At the r²SCAN level, TiNbMoPt (F$\bar{4}$3m) shows a calculated density of 11.16 g/cm3, an avg. NN distance r$_{NN}$ of 2.753 Å, a unit-cell parameter a of 6.357 Å and a ⟨d⟩ from the Pt site to its 8 NNs of 2.753 Å.
At the r2SCAN+D3(BJ) level, Li$_{4}$CuNI$_{2}$ (Immm) shows a theoretical energy gap of 1.58 eV.
According to r²SCAN, CuSiPS (R3m) has a lowest Γ-point phonon frequency excluding acoustic modes (imaginary reported as negative) of 94.30 cm^-1 and a phonon thermal conductivity κ$_{ph}$ in the plane normal to c at 300 K of 18.60 W m⁻¹ K⁻¹.
At the PBEsol level, V$_{2}$Sn (I4/mmm) (+2% biaxial strain in the (100) plane) (remark: without LO-TO splitting) shows a highest phonon wavenumber at q = 0 (without LO–TO splitting) of 288 cm^-1.
According to LDA, KGeP (P3m1) has a theoretical energy gap of 0.59 eV.
According to PET-OMAD-S+D3(BJ) (machine-learned potential), BeHg$_{4}$S$_{5}$ (I$\bar{4}$) has a c$_{44}$ of 29.45 GPa, a polycrystalline Poisson's ratio ν (Hill average) of 0.369, a longitudinal wave speed c$_{L}$ in a polycrystal of 3.595 km/s, a v$_{t}$ (polycrystal) of 1.638 km/s and an elastic-constant Debye temperature T$_{D}$ of 197.0 K.
According to vdW-DF-cx, BaVNiP$_{2}$ (I$\bar{4}$m2) (-0.8% biaxial strain in the (110) plane) has a total magnetic moment per atom of 0.17 Bohr magnetons per atom.
At the PBEsol level, CsLiGeF6 (P312) (remark: doubtful) shows a hole effective mass m$_{h}$* harmonically averaged over directions of 3.536 m_0.
According to PBEsol, MgTi2O4 (Fd-3m) (+2% biaxial strain in the (110) plane) has a cell volume per atom of 10.9 Å³ per atom.
At the HSE06 level, Sr$_{4}$YSc$_{7}$O$_{16}$ (Pm) shows a theoretical energy gap of 5.17 eV.
At the PBEsol level, PbGe$_{3}$Si (Imm2) (-3% uniaxial strain along [010]) (remark: without LO-TO splitting) shows a highest phonon wavenumber at q = 0 (without LO–TO splitting) of 414 cm^-1.
According to SevenNet-l3i5 (machine-learned potential), Mn$_{4}$Al$_{4}$SiGe$_{3}$ (I4mm) has a ΔH$_{f}$ of -0.26 eV/atom.
According to PBEsol, Li$_{3}$UO$_{4}$ (I4/mmm) (+1% uniaxial strain along [100]) has a cell volume per atom of 10.4 Å³ per atom.
According to r2SCAN+SOC, Rh$_{2}$PtCoAl$_{4}$ (R$\bar{3}$m) has a total magnetic moment per atom of 0.20 Bohr magnetons per atom.
At the PBEsol level, LaCo (R-3m) shows an electronic density of states near the Fermi level (within about 0.2 eV) of 1.543 states/eV per atom and a Fermi velocity averaged over the Fermi surface of 1.711 10⁵ m/s.
At the PBEsol level, Cd3SbBr2Cl (Pm) shows a cell volume per atom of 37.0 Å³ per atom.
According to HSE06, MgVPd$_{2}$ (P4/mmm) has a lowest Γ-point phonon frequency excluding acoustic modes (imaginary reported as negative) of 100.3 cm^-1.
At the AM05 level, InGa$_{4}$P$_{3}$Sb$_{2}$ (R3m) (+3% biaxial strain in the (0001) plane) shows a strain-induced change in total energy of 17.21 meV atom⁻¹ and an average of the two in-plane principal stresses (tension taken as positive) of 3.661 GPa.
At the LDA level, La$_{3}$Fe$_{6}$Si$_{2}$Ge (C2/m) shows an electronic density of states near the Fermi level (within about 0.4 eV) of 0.858 states/eV per atom, a near-E$_{F}$ spin polarization of -12.26 % and a largest local spin magnetic moment μ$_{spin}$ of 1.781 Bohr magnetons.
According to r²SCAN, InGa$_{3}$Al$_{2}$P$_{6}$ (Pmm2) has a hole effective mass m$_{h}$* harmonically averaged over directions of 0.388 m_0.
According to PET-OMat-S (machine-learned potential), YNi$_{4}$Ga (Cmmm) (remark: without LO-TO splitting) has a highest phonon wavenumber at q = 0 (without LO–TO splitting) of 312 cm^-1.
At the LDA level, half-Heusler TiPdGe (+0.75% biaxial strain in the (110) plane) shows a strain-induced change in total energy of 1.280 meV atom⁻¹ and an average of the two in-plane principal stresses (tension taken as positive) of 1.929 GPa.
According to r²SCAN, BaB2SnO6 (R-3) has a cell volume per atom of 12.9 Å³ per atom.
According to PBEsol, SbRuF$_{6}$ (R$\bar{3}$) has a cell volume per atom of 15.1 Å³ per atom.